{"formula": "Mo3Pt5", "sg": "Cmmm", "xc": "PBEsol", "density of states within about 0.4 eV of the Fermi energy [states/eV per atom]": 1.039}
{"formula": "In2Pt", "sg": "Fm-3m", "case": "substitutional Pb impurity at the Pt site, 1/8 substitution", "xc": "LDA", "remark": "doubtful: it includes the strain energy of another functional's geometry", "substitution energy [eV]": 1.85}